[HSE06 + spin-orbit coupling] BiCuOTe (P4/nmm, #129), hole carriers: peak relaxation-time-normalized power factor at 300 K = 27 ×10¹⁰ W/(m K² s), peak relaxation-time-normalized power factor at 600 K = 61 ×10¹⁰ W/(m K² s), peak relaxation-time-normalized power factor at 900 K = 83 ×10¹⁰ W/(m K² s)
[r2SCAN+U] CuNiF6 (R-3, #148), temperature: 300 K: median mean free path of heat carriers = 24 nm, median heat-carrier speed = 3.3 km s⁻¹, τ_median of heat-conducting phonons = 6.6 ps